When BeZnGeSiAs4 (I-4) is calculated with r2SCAN, the calculated smallest direct gap is 1.508 eV.